Within DFT (PBEsol), NbSiY (P4/nmm) is found to have a calculated E_gap of 0.00 eV. Bi₅Ir₂O₁₂ (C2/m) was studied in DFT (r2SCAN), where its volume equals 14.5 Å3/atom. Within r2SCAN+rVV10, Ge₂Ni₆Sc₃ (Im3̄m) is found to have an E_form of -0.61 eV/atom. Within r2SCAN linear response, Monte Carlo, AlFe₆Ge (P4/mmm) (transition: Curie) is found to have a TC (linear response) of 1289 K. Within DFT (r2SCAN), a (101̄2) slab of BaGeZn (P6₃/mmc) (remark: on (10−12), next to Ba and Zn) is found to have a r²SCAN barrier height ΔE‡ for dissociating adsorbed H₂ of 0.17 eV, an activation barrier Ea for dissociative adsorption of H₂(g) calculated with the r2SCAN functional of 0.045 eV, a r2SCAN dissociative adsorption energy of H₂ (adjacent fragments) of -0.94 eV and a r2SCAN transition-state energy for H₂ dissociation of 0.04 eV. Within r2SCAN+U, a (121) slab of o-MnO₃Y (on: anion) is found to have an anion-site hydrogen adsorption energy ΔE_ads of -1.53 eV. Within r2SCAN+rVV10, BiCe₂N (P4/nmm) is found to have a volume of 25.8 Å3/atom. Within DFT (r2SCAN), a (100) slab of CaNb₂O₆ (Pbcn) (on: anion) is found to have an anion-site hydrogen adsorption energy ΔE_ads of 0.44 eV. ScAlCO (R-3m) was studied in DFT (r2SCAN), where its elongation of the crystal's equilibrium form equals 1.2, its flatness of the crystal's equilibrium form equals 1, its percentage area of the main crystallographic form in the equilibrium habit equals 44 %, its average surface energy γ_avg of the Wulff particle equals 1.734 J/m2, its E_form (5 nm NP) equals -1.748 eV/atom and its degree of sphericity of the equilibrium crystal habit equals 0.90. Al₂BiSe₄ (P4/nnc) was studied in DFT (r2SCAN), where its E_form equals -0.87 eV/atom. The (201) surface of BiPdS (P213) was studied in DFT (r2SCAN), where its work function φ equals 4.72 eV. Within DFT (r2SCAN), Na5Sn2 (R-3m) is found to have a density ρ of 3.11 g/cm^3, an E_compound − E_competing phases of -1 meV atom⁻¹, an energy of cohesion of 1.94 eV/atom and a D(EF) of 0.25 per eV per atom. In experiments on Si2W (I4/mmm), the shear modulus is 204 GPa and the Young's modulus is 467.9 GPa. Within DFT (PBEsol), tetragonal Si₂W is found to have a shear modulus G of 200 GPa and an elastic modulus of 467 GPa. Sn3GeO8 (Immm) was studied in rev-vdW-DF2, where its E_form equals -1.75 eV/atom. Within a learned potential, on slabs that it relaxed and DFT didn't, Bi₂Sc₅Sn₂ (Cmce) is found to have a Wulff-averaged surface energy from slabs optimized by a machine learning interatomic potential without DFT relaxation of 1.10 J/m2, a Wulff area fraction of the main facet family from slabs relaxed with a machine-learning potential but not with DFT of 26 %, a Wulff shape flatness (MLIP-relaxed slabs, no DFT relaxation) of 1.215, a Wulff shape elongation (MLIP-relaxed slabs, no DFT relaxation) of 1.04 and a Wulff shape sphericity (MLIP-relaxed slabs, no DFT relaxation) of 0.95. Within DFT (r2SCAN), Co4Ta2O9 (P-3c1) is found to have a shear modulus G of 51 GPa and an elastic modulus of 141 GPa. BaCa₂O₇Sn₂ (Cmc2₁) was studied in DD-r2SCANH with spin-orbit coupling, where its DD-r²SCANH direct–fundamental gap difference Eg,dir − Eg equals 0.14 eV. Within DFT (r2SCAN), BaGe₃Ir (I4mm) is found to have an E_form of -0.56 eV/atom. Gd4NiTe2 (Pnma) was studied in DFT (r2SCAN), where its volume equals 27.4 Å3/atom. ZrCr5P3 (P21/m) was studied in DFT (r2SCAN) (remark: the magnetic order is undecided), where its magnetization M equals 0.00 Bohr magnetons per atom. Within DFT (r2SCAN), a (001) slab of GeNi₆Sc₂ (C2/m) (spin-unpolarized) is found to have a surface energy of 1.78 J/m2. Within DFT (r2SCAN), O₉Ti₈ (C2/m) is found to have a site magnetic moment (max.) of 0.70 μB, a saturation magnetisation μ_0M_s of 0.00 T and an absolute spin polarisation at the Fermi level of 0.00 %. La15Ni20BeP20O10 (I4/m) (no spin) was studied in DFT (r2SCAN), where its volume equals 16.3 Å3/atom. Within DFT (r2SCAN), Mg₂Pt₃Sn₂ (R3m) is found to have a density ρ of 11.19 g/cm^3, an E_compound − E_competing phases of 42 meV atom⁻¹, an energy of cohesion of 4.56 eV/atom and a D(EF) of 0.38 per eV per atom.